Calculated properties

AsGa$_{3}$N$_{4}$ (space group No. 160) by HSE06 (remark: doubtful) → theoretical band gap 0.3 eV